* aqueous conversion of [Ce(C2H5NO2)(OH)(H2O)5]³⁺ (distorted dodecahedral, singlet, ligand bound by 2 carboxyl O, protonated at amine N) to [Ce(C2H5NO2)(OH)(H2O)6]³⁺ (tricapped trigonal prismatic, singlet, ligand bound by 2 carboxyl O, protonated at amine N), balanced by liquid water; ligand, in any protonation state: glycinate: r²SCAN-D4/SMD//B3LYP-D4 with no outer waters (remark: not checked against measurements) standard Gibbs energy change at 25 °C 0.7 kJ/mol
* Mo (Im-3m), Br–vacancy complex, exposed to HBr and H₂ at 1 bar each, equilibrium vacancy population, compound formation suppressed: RPBE on rescaled r²SCAN geometries (remark: not checked against measurements) log10 of the solubility in Br atoms per host atom (100 °C) -58.4, log10 of the solubility in Br atoms per host atom (400 °C) -34.3, log10 of the solubility in Br atoms per host atom (800 °C) -23.0